MoTe2, sheet, two layers, parallel, Te over Te / rev-vdW-DF2 / electron affinity 4.0 eV
BiSbSe2Te, sheet, two layers, turned 180°, Se over Te / HSEsol (remark: doubtful) / electron affinity 4.7 eV
Bi<sub>2</sub>Se<sub>3</sub>, 2D slab, bilayer, parallel stacking, Se over Se / PBE+D3(BJ) / electron affinity 5.0 eV
MoSeTe, 2D slab, bilayer, parallel stacking, Te over Mo / PBE+SOC (remark: doubtful) / electron affinity 4.8 eV
PbBr<sub>2</sub>, 2D slab, bilayer, parallel stacking, Br over Br / optB88-vdW / electron affinity 4.4 eV
BP, 2D slab, bilayer, parallel stacking, B over B / revTPSS / electron affinity 4.4 eV
Bi<sub>2</sub>SSe<sub>2</sub>, 2D slab, bilayer, 180° twist, Se on top of Bi / r²SCAN+rVV10 / electron affinity 5.0 eV
InTe, 2D slab, bilayer, 180° twist, Te on top of Te / DFT (LDA) / electron affinity 4.1 eV
ZrSSe, sheet, two layers, parallel, S over Zr / DFT (LDA) (remark: doubtful) / electron affinity 5.7 eV
CdF2, sheet, two layers, parallel, F over Cd / DFT (LDA) / electron affinity 5.8 eV
CuI, 2D slab / PBEsol+D3(BJ)+SOC / electron affinity 2.7 eV
GaInSSe, 2D slab, bilayer, parallel stacking, Se over Ga / HSE06@PBE (remark: doubtful) / electron affinity 4.4 eV
SnS2, sheet / HSEsol / electron affinity 5.0 eV
WSe<sub>2</sub>, 2D slab, bilayer, parallel stacking, Se above a hollow site / DFT (LDA) (remark: doubtful) / electron affinity 3.9 eV
BiSbTe<sub>3</sub>, 2D slab, bilayer, 180° twist, Te on top of Sb / DFT (LDA) / electron affinity 4.6 eV
GaInS<sub>2</sub>, 2D slab / r²SCAN+D3(BJ) (remark: doubtful) / electron affinity 4.4 eV
SnSe<sub>2</sub>, 2D slab, bilayer, 0° twist, Se over deeper-lying Se / DFT-r2SCAN / electron affinity 5.3 eV
Sb2SeTe2, sheet, two layers, turned 180°, Se over Sb / PBE+D3 (remark: doubtful) / electron affinity 3.8 eV
AlInCdS<sub>4</sub>, 2D slab, 2L, θ = 180°, S aligned over a deeper S atom / RPBE+D3 (remark: doubtful) / electron affinity 3.9 eV
WSSe, 2D slab, bilayer, parallel stacking, Se above a hollow site / vdW-DF (remark: doubtful) / electron affinity 5.2 eV
HfSSe, sheet, two layers, parallel, S over Se / rSCAN (remark: doubtful) / electron affinity 5.2 eV
MoSSe, 2D slab, bilayer, parallel stacking, S above a hollow site / PBE+D3(BJ) (remark: doubtful) / electron affinity 3.6 eV
InS, 2D slab, bilayer, parallel stacking, S over S / PBE+D3(BJ) / electron affinity 4.6 eV
BiSbSe<sub>3</sub>, 2D slab, bilayer, 180° twist, Se on top of Sb / PBE+D4 (remark: doubtful) / electron affinity 4.9 eV
CdBr2, sheet, two layers, parallel, Br over a deeper Br / DFT-HSE06 / electron affinity 3.8 eV
ZrS2, sheet, two layers, parallel, S over a deeper S / rSCAN / electron affinity 5.4 eV
SiSSe, 2D slab, bilayer, 180° twist, Se on top of Si / DFT (LDA) (remark: doubtful) / electron affinity 5.8 eV
WSeTe, sheet, two layers, turned 180°, Se over Te / PBE+D3(BJ) (remark: doubtful) / electron affinity 3.2 eV
BiSbSTe<sub>2</sub>, 2D slab, bilayer, 180° twist, Te on top of Te / optB88-vdW (remark: doubtful) / electron affinity 4.4 eV
SnSiCS, sheet, two layers, parallel, Sn over Sn / PBE+D3(BJ) (remark: doubtful) / electron affinity 3.5 eV
Bi2Se2Te, sheet, two layers, turned 180°, Se over Bi / PBE+rVV10L / electron affinity 4.8 eV
GaTe, 2D slab / DFT-r2SCAN / electron affinity 3.7 eV